Computed values

| formula | space group | case | method | remark | result |
|---|---|---|---|---|---|
| rutile TiO2 | P42/mnm | Ga on Ti's site, charge +1, spin 1, about Cs symmetry, nucleus: Ti with 6 O at 1.84 to 2.13 Å, 2.13 Å from the atom with the most spin, mean of 2 alike | HSE06 hybrid DFT | - | isotropic ⁴⁷Ti hyperfine coupling a 1.48 MHz; axial ⁴⁷Ti hyperfine coupling b (A∥ = a + 2b) -0.08 MHz; quadrupole coupling eQVzz/h of ⁴⁷Ti -16.0 MHz; field-gradient asymmetry η 0.17; net spin on the atom (in its Voronoi cell) -0.021 electrons; net s spin on the atom (in its PAW sphere) -0.001 electrons |
| the gas-phase dissociation FeCpH(CO)2⁻ → FeH(CO)2⁻ + Cp | - | - | ωB97M-V//ωB97X-D3(BJ) | not checked against measurements; the double hybrid and the other functionals disagree; spin-contaminated | dissociation energy at 0 K 2.59 eV |
| amorphous multicomponent oxide with In, Ga and Zn cations in a mole ratio of 3:1:2 | - | O atom (bonded to 3 In and 1 Zn; 3.97 Å from the defect) at interstitial H (charge -1; as a hydroxyl; nearest metals Zn at 2.2 Å, In at 2.4 Å, In at 2.6 Å, In at 2.7 Å and Ga at 3.0 Å) | r2SCAN meta-GGA | such values missed their lab check; a learned potential made the glass; metals trap two of the electrons, and in HSE06 such forms are almost never as stable as charge +1; the sign means little, as η is near 1 | quadrupole coupling C_Q of ¹⁷O 1.81 MHz; field-gradient asymmetry η 0.96 |
| amorphous InGaZnO4 of low density (5.24 g/cm³) | - | O atom (bonded to 2 Ga and 1 Zn; 3.34 Å from the defect) at an O vacancy (charge 0; the missing O was bonded to 1 In and 2 Zn; nearest metals In at 1.7 Å, Zn at 1.7 Å, Zn at 2.9 Å, Ga at 3.1 Å and Ga at 3.3 Å) | LAK on r²SCAN geometries | such values missed their lab check; a learned potential made the glass | quadrupole coupling C_Q of ¹⁷O -3.92 MHz |
| amorphous SiO2 at a free-OH density of 1.4 nm⁻² | - | ligand transfer O* + Hacac → O-H* + acac*, which hands acac to a top Si atom (originally bonded to 4 O), simulation cell with a 1.45 nm² cross-section parallel to the surface | ωB97M-V//r²SCAN+rVV10 | not checked against measurements; a higher saddle may lie on the way; a lower path may exist; one patch of a glass that a learned potential made; the barrier may be largely the molecule's release from another site; the site is in a strained three-membered ring; the surface is metastable, as it has a lower form | activation barrier (from the adsorbed state) 1.80 eV; transition-state energy (relative to the separated reactants) 0.10 eV; reverse barrier 1.34 eV |
| free-standing (110) slab of tetragonal (P42/nmc) Hf0.5Zr0.5O2 with 8 cation layers | - | indices in the a, b, c = 3.6, 3.6, 5.2 Å setting, Hf/Zr alternating plane by plane, adsorbate-free | LDA on r²SCAN+rVV10 geometries | not checked against measurements; it may have no barrier to the lower form; only metastable | surface energy (mean of both faces) 2.08 J/m2; energy relative to the bulk monoclinic (P21/c) phase 510.5 meV per cation; magnitude of the difference between its faces' vacuum levels 0.01 eV |
| ligand loss from Co(acac)(CH3C(O)CHC(CH2)O)* to give Co(acac)* and CH3C(O)CHC(CH2)O* on Co(0001) | - | acac: acetylacetonate | harmonic transition-state theory on RPBE//rev-vdW-DF2 | no saddle, and the path may rise further | log10 of the forward rate constant in s⁻¹ (200 °C) 6.1; log10 of the forward rate constant in s⁻¹ (300 °C) 7.4; log10 of the forward rate constant in s⁻¹ (400 °C) 8.3; log10 of the backward rate constant in s⁻¹ (300 °C, per site at unit coverages) 8.1 |
| gas-phase ion-pair formation e⁻ + SH(OEt) → SH⁻ + OEt⁺ (rearranged) + e⁻ | - | - | ωB97M-V//ωB97X-D3(BJ) | not checked against measurements | thermochemical threshold energy at 0 K 6.54 eV |